Calculated properties

MgAu2Sn in P4/mmm / DFT-LDA / mean atomic volume 18 Å3/atom